crystal, symmetry, theory, enthalpy of mixing ΔH_mix from the Pm-3m end members YAg and ScAg [meV/atom]
YScAg2, "P4/mmm, #123", PET-OMAD-S (machine-learned potential), 24.88